Calculations on the (100) surface of NiSe in P42/mnm (9.6 Å film) with DFT (PBEsol) yield an average DOS within approximately ±0.2 eV of the Fermi level of 0.929 states/eV per atom.
Calculations on the (001) face of GdFeO3-type bismuth manganite (5.4 Å thick layer) with DFT (PBEsol) yield an average DOS within approximately ±0.2 eV of the Fermi level of 0.144 states/eV per atom, a spin polarization near E$_{F}$ of 100 % and a highest spin magnetic moment among all atomic sites of 3.175 Bohr magnetons.
With DFT-LDA, we obtain for the (100) face of Sn$_{2}$AuNi in Pmmn (7.7 Å thick layer) an average DOS within approximately ±0.2 eV of the Fermi level of 0.566 states/eV per atom.
With DFT (r2SCAN), we obtain for the (0001) face of AgRu$_{2}$Y$_{4}$ in R$\bar{3}$m (7.7 Å thick layer) an average DOS within approximately ±0.2 eV of the Fermi level of 0.546 states/eV per atom.